We ran r²SCAN on Mg at the Σ9 (221)[1-10] symmetric tilt grain boundary in fcc Rh (substituting for Rh 3.6 Å from the boundary plane, one solute atom per 0.87 nm²) (remark: this method missed its lab check) and found that its E_seg relative to a substitutional site in bulk Rh (negative if bound) is -0.18 eV.